First-principles data

compound & space group & system & theory & result \\
\hline
NiMoTi$_{2}$ & P4/mmm & (110) facet, film thickness 6.6 Å & optB88-vdW & density of states within about 0.2 eV of the Fermi level 1.172 states/eV per atom \\
AgCd2AlO4 & I-42m & (100) surface, 10.1 Å film & HSE06 & surface energy 1.20 J/m² \\
SnInPt$_{4}$Ba$_{2}$ & P-3m1 & (10-10) facet, film thickness 12.0 Å & r2SCAN & calculated band gap 0.00 eV \\
Zn$_{2}$Rh$_{2}$Ba & I4/mmm & (100) facet, film thickness 4.5 Å & vdW-DF3-opt2 & calculated band gap 0.00 eV \\